Computed values

According to r2SCAN, from the optical spectrum, Hf3MgCN3 (Pm-3m, no. 221) has an intraband plasma frequency of 4.89 eV.

According to r2SCAN, the (11-2) Sn2HgCu5Te4Se4 surface (P2, no. 3) has a surface energy of 0.37 J/m2.

According to r2SCAN, Zr2ScN3 (I4/mmm, no. 139) (spin-orbit: if heavy) has a r2SCAN resistivity of a square wire of width 8 nm at 300 K, including any spin-orbit correction of 22.8 μΩ·cm.

At the HSE06 level, ScAgTe2 (P-421m, no. 113) shows an enthalpy of formation of -0.95 eV/atom.

According to r2SCAN, the (310) surface of V3W (Pm-3n) has a workfunction of 4.20 eV.

At the DD-RSH-CAM with spin-orbit coupling level, Si2O3Se (Ima2, no. 46) shows a computed DD-RSH-CAM minimum direct gap minus fundamental gap of 0.00 eV.

According to r2SCAN, Co2CsP2 (I4/mmm, no. 139) has a crystallographic density D_x of 5.24 g cm⁻³, an E_compound − E_competing phases of -70 meV per atom, a cohesive energy E_c of 3.95 eV/atom and a DOS at E_F of 0.38 per eV per atom.

At the r2SCAN, contact part level, Ru2Fe7Si9 (P-3m1, no. 164) (element: Fe) shows a Fermi contact hyperfine field at Fe of 0.00 T.

According to r2SCAN, BeZnTe2 (I-42d, no. 122) (temperature: 300) has a lattice thermal conductivity along the c axis at 300 K (BTE, r2SCAN) of 15.13 W/m-K.

At the r2SCAN+U level, Rb2Cu2O3 (Ima2) shows a crystallographic density D_x of 3.72 g cm⁻³ and a DOS at E_F of 0.282 per eV per atom.

According to r2SCAN, BeZr3B5 (Amm2, no. 38) has a compression modulus of 220 GPa.

According to r2SCAN+rVV10, the (102) Zn3CdSe4 surface (I-42m, no. 121) has a surface energy of 0.52 J/m2.